DFT results

| crystal | system | functional | remark | result |
|---|---|---|---|---|
| adsorbed SiHF on the Si-terminated (111) surface of C54-phase TiSi2 at a preadsorbed Si coverage of 17.6 atoms nm⁻² | supercell area of 1.36 nm² | rev-vdW-DF2 | this method missed its lab check on clean surfaces; the surface itself rearranges; the layer rearranges into a lower form than its reference; the layer has a lower arrangement that the search missed; the search may have missed a lower arrangement of the layer | E_f [HF(g)/SiH4(g)/H2(g) reference] -2.09 eV; adsorption energy relative to that on the clean surface (positive = destabilized) -0.51 eV |
| the Cu adatom on fcc Cu(100) | ideal cut | DFT-PBEsol | not checked against measurements | formation energy with respect to the bulk 0.70 eV |
| PFO(ads) on Rh(111) | - | RPBE//rev-vdW-DF2 | the same calculation in rev-vdW-DF2 missed its lab check | formation energy ΔEf with respect to gaseous H2O, PH3, HF and H2 -1.58 eV |
| interstitial C near the interface of SiO2 on the polar faces of 4H-SiC | 6.8 Å into the 4H-SiC from interface 1, the Si face, (0001), of 4H-SiC against SiO2, bonded to 1 C + 2 Si at charge +2, bonded to 1 C + 3 Si at charge -2, Fermi level at the VBM of 4H-SiC, against graphite | DFT-r2SCAN | one site in one model; not checked against measurements | defect formation energy E_f for q = +1 5.13 eV; defect formation energy E_f for q = 0 6.42 eV; defect formation energy E_f for q = -1 8.47 eV; defect formation energy E_f for q = -2 10.88 eV |